Simulation summary

[rev-vdW-DF2] reaction AlCpCl* → AlCl* + (Cp)* on Al/Co-terminated CoAl(110) (remark: this method puts whole depositions too far uphill): ΔE of reaction with adsorbates at infinite separation = 0.20 eV
[rev-vdW-DF2//r²SCAN+rVV10] hydroxylated m-ZrO₂(-111) surface (4.5 bridging OH/nm²), reaction O-H* + Hf(NMe2)4 → O-Hf(NMe2)3* + HNMe2 (Hf(NMe2)4 = tetrakis(dimethylamido)hafnium) at a full inhibitor layer of butylphosphonic acid (bound by BuPO3H2 + OH* → PC4H10O3* + H2O; 4.5 per nm²), less one molecule per cell,, 1.33 nm² cell (remark: not checked against measurements; a higher saddle may lie on the way; an unconfirmed saddle; the reference layer relaxed to a lower form): ETS − E(separated reactants) = 1.07 eV, activation barrier relative to the adsorbed state = 1.85 eV, transition-state destabilization by the inhibitor (positive if raised), inhibited minus uninhibited surface at their respective best sites = 2.95 eV
[transition-state theory on r²SCAN+rVV10] clean Cu(111), reaction [C4H9S]* + Hf(NO3)4 → NO3* + [C4H9S]Hf(NO3)3 at a full inhibitor layer of butanethiol (bound by BuSH → C4H9S* + ½ H2; 6.1 per nm²), less one molecule per cell,, 1.48 nm² cell, gas at 10 Pa (remark: not checked against measurements; from a constrained structure, not a true saddle; the adsorbed precursor is ionized, so this holds only at about one per cell; the products lie above the transition state; with estimated vibrations): log10 of the net turnover frequency in s⁻¹ at 150 °C, neglecting competing reactions = -12.7, log10 of the net turnover frequency in s⁻¹ at 250 °C, neglecting competing reactions = -9.9, log10 of the net turnover frequency in s⁻¹ at 350 °C, neglecting competing reactions = -8.3
[RPBE//rev-vdW-DF2] the reaction Ru(Me-amd)2* + H* → Ru(Me-amd)* + HMe-amd* on Al-terminated RuAl(100), HMe-amd: N,N'-dimethylacetamidine, Me-amd: N,N'-dimethylacetamidinate (remark: only an estimate, as no saddle converged): ETS − EIS, with the reactants adsorbed separately as the initial state = 1.96 eV
[RPBE on rescaled r²SCAN geometries] cubic tantalum [No. 229], unsupported 2.98-nm-thick nanosheet with (100) faces, made, 18 atomic layers: g(EF), electronic density of states per atom at the Fermi level = 1.13 states/(eV atom)
[r²SCAN + T-matrix and Boltzmann transport] rhombohedral indium gallium zinc oxide [No. 160], Pt_Zn, ordered model, charge +2, 2 unpaired electrons, no free-carrier scattering, 1e20 defects/cm³, averaged over directions (remark: this method missed its lab check on dopants that give free carriers; the defect's scattering is probably a little low; leaves out scattering by the defect's spin or reorientation; the real, disordered material conducts heat much less well; probably a little high, from the phonon mesh): decrease in the lattice contribution to the thermal conductivity at 300 K = 41 %, increase in thermal resistivity at 300 K = 28 m K/kW
[rev-vdW-DF2//r²SCAN+rVV10] 4H-SiC(000-1) with single-bilayer steps and hydrogen passivation everywhere but the reaction site, reaction SiHCl3(g) → SiHCl2* + Cl* (dissociative adsorption) at two neighbouring atoms of a step's edge (bare Si and bare Si), 2.62 nm² cell (remark: r2SCAN+rVV10 missed its lab check on barriers; a lower path may exist; a spin crossing wasn't calculated; its electronic state is in doubt): Ea from the adsorbed state = 0.11 eV, reverse activation energy = 2.84 eV, overall energy barrier (largest rise from any state to a later one) = 0.11 eV
[optB88-vdW//rev-vdW-DF2] Cl–Si bond cleavage in adsorbed SiCl on Rh(111), leaving Cl* and Si* (remark: not checked against measurements): ΔE of reaction with adsorbates at infinite separation = 0.11 eV
[HISS] aluminum substituting for gallium together with added hydrogen near the amorphous HfO₂/amorphous InGa₃Zn₂O₈ interface, 1.1 Å into the amorphous InGa3Zn2O8 from interface 1 (remark: one site in one model; one charge is only metastable; the same calculation in HSE06 missed its lab check): Et − Ev (+1/-1), a-InGa₃Zn₂O₈ = 4.72 eV
[r²SCAN ΔSCF on r²SCAN+rVV10 geometries] clean W(110), C atom (in C8H13Pt; bonded to H and 2 C, and to 2 W of the surface; one of 2 alike) of reacted Pt(MeCp)Me3 (split into C8H13Pt (on W) and CH3 (on W)), coverage 0.88 per nm² (remark: not checked against measurements; other products may be lower): core-level C 1s binding-energy shift (relative to C bonded to H, 2 C and Pt in gaseous Pt(MeCp)Me3, 1.43, 1.43 and 2.33 Å from its heavy neighbours, after adding the adsorbate-free surface's work function) = -0.75 eV, initial-state part of the C 1s shift (relative to C bonded to H, 2 C and Pt in gaseous Pt(MeCp)Me3, 1.43, 1.43 and 2.33 Å from its heavy neighbours, after adding the adsorbate-free surface's work function) = 1.68 eV, final-state (screening) part of the C 1s shift (relative to C bonded to H, 2 C and Pt in gaseous Pt(MeCp)Me3, 1.43, 1.43 and 2.33 Å from its heavy neighbours, after adding the adsorbate-free surface's work function) = -2.43 eV
[r²SCAN+rVV10 on rescaled rev-vdW-DF2 geometries] substitutional Sn at the Si site 4.2 Å below the Ru/Si-terminated CsCl-type RuSi(110) surface (remark: the same calculation in rev-vdW-DF2 missed its lab check on pure metals): substitution energy referenced to solid α-Sn and solid Si = 2.31 eV
[transition-state theory on r²SCAN+rVV10] clean Mo(110), reaction CF3C2H4SH → C3H4F3S* + H* (by S-H scission), 1.12 nm² cell, gas at 10 Pa (remark: this method missed its lab check on sticking probabilities): log10 of the net turnover frequency in s⁻¹ at 150 °C, neglecting competing reactions = 4.4, log10 of the net turnover frequency in s⁻¹ at 250 °C, neglecting competing reactions = 4.3, log10 of the net turnover frequency in s⁻¹ at 350 °C, neglecting competing reactions = 4.3, log10 of the net turnover frequency in s⁻¹ at 450 °C, neglecting competing reactions = 4.2